Computed values

B2AlP2Sb (P3m1), Si substituting for Sb, 1 in 4 / DFT (PBE) / lattice constant a: 3.550 Å / lattice constant c: 9.009 Å / mean distance from the doped site to its 3 nearest neighbours: 2.055 Å / change in volume per atom: -3.541 %
tetragonal GeO₂ (I4₁/amd), Ag substituting for Ge, 1 in 10 / DFT (PBEsol) / lattice constant a: 3.771 Å / lattice constant c: 9.119 Å / mean distance from the doped site to its 6 nearest neighbours: 2.022 Å / change in volume per atom: 2.800 %
manganite (HMnO₂), F substituting for O (3-fold site), 1 in 16 / r2SCAN meta-GGA / lattice constant a: 5.335 Å / lattice constant b: 5.261 Å / lattice constant c: 5.367 Å / mean distance from the doped site to its nearest neighbour: 1.646 Å / change in volume per atom: 1.781 %
orthorhombic V₆O₇F₅ (Amm2) / DFT (PBEsol) / lattice constant a: 8.721 Å / lattice constant b: 6.330 Å / lattice constant c: 6.835 Å